DFT results

## MgMnRh4O8 (F-43m)
HSEsol results
remark: doubtful: it includes the strain energy of another functional's geometry
energy relative to the composition-weighted average of MgRh2O4 and MnRh2O4 in their Fd-3m forms: 0.783 meV atom⁻¹